Formula & Space group & Functional & Remark & Result \\
\hline
Sn$_{3}$Pd$_{3}$Mg$_{2}$ & P6$_{3}$/mcm & SevenNet-0 (machine-learned potential) & - & elastic constant C44 13.23 GPa; Poisson's ratio (Hill average) 0.396; longitudinal speed of sound in a polycrystal 3.852 km/s; transverse speed of sound in a polycrystal 1.601 km/s; elastic Debye temperature 198.6 K \\
SbH$_{4}$I & P4/nmm & HSE06+D3 & doubtful: the differences between the cells may be largely numerical noise or rounding & elastic constant C44 9.77 GPa \\
Zr4PtSi & P4/mcc & PET-MAD-S 1.6 (machine-learned potential) & - & elastic constant C44 61.92 GPa; Poisson's ratio (Hill average) 0.298; longitudinal speed of sound in a polycrystal 4.823 km/s; transverse speed of sound in a polycrystal 2.589 km/s; elastic Debye temperature 316.8 K \\
Ru$_{3}$CrTa$_{2}$ & R-3m & SevenNet-l3i5 (machine-learned potential) & - & elastic constant C44 47.74 GPa; highest zone-centre vibration of the computed cell 271.6 cm⁻¹; Poisson's ratio (Hill average) 0.404; longitudinal speed of sound in a polycrystal 4.637 km/s; transverse speed of sound in a polycrystal 1.859 km/s; elastic Debye temperature 253.3 K \\